{"formula": "Sb3Te2", "sg": "R-3m", "xc": "DFT-LDA", "remark": "doubtful: it includes the strain energy of another functional's geometry", "ΔEf [eV atom⁻¹]": -0.02}
{"formula": "MgInAlTe4", "sg": "I-4", "case": "Pb_In defect, 1 out of 5", "xc": "DFT-LDA", "remark": "doubtful: it includes the strain energy of another functional's geometry", "substitution energy E_sub [eV]": 0.98}
{"formula": "4Hb-tantalum disulfide", "sg": "P6_3/mmc", "case": "Al_Ta defect (site 1 of 2), 1 out of 12", "xc": "rMS-RPBEl", "electronic DOS in a window of about ±0.4 eV centered on the Fermi energy [states/eV per atom]": 0.476}
{"formula": "Sr2MgGa3Sn4", "sg": "C222", "case": "neutral V_Sn defect (site 3 of 3), 30 atoms per supercell, pure elements as reference", "xc": "HSE06 hybrid DFT", "remark": "doubtful: it includes the strain energy of another functional's geometry", "energy of formation [eV]": 0.63}
{"formula": "BaMnP2Se8", "sg": "P-3", "case": "Si_P defect, 1 out of 6", "xc": "GGA-PBEsol", "remark": "doubtful: the moment doesn't fit the electron count, so bands are partly filled on this k-mesh", "computed E_gap (HOMO-LUMO) [eV]": 0.000}
{"formula": "FeRh2Pt", "sg": "P4/mmm", "case": "neutral Rh_Pt defect, 32-atom supercell", "xc": "HISS", "electronic DOS in a window of about ±0.4 eV centered on the Fermi energy [states/eV per atom]": 0.429, "spin polarisation in the vicinity of the Fermi level [%]": 10.29, "total spin magnetic moment of the cell [μB]": 35.88, "largest atomic spin magnetic moment [μB]": 3.766}
{"formula": "W2S3Te", "sg": "C2/m", "case": "isolated sheet, 2L", "xc": "HSE06+D3(BJ)", "computed energy gap [eV]": 1.45}
{"formula": "AgCu9", "sg": "P4/m", "case": "neutral V_Cu defect (next to 12 Cu), copper-rich, 30 atoms/cell", "xc": "HSE06 hybrid DFT", "remark": "doubtful: it includes the strain energy of another functional's geometry", "energy of formation [eV]": 1.02}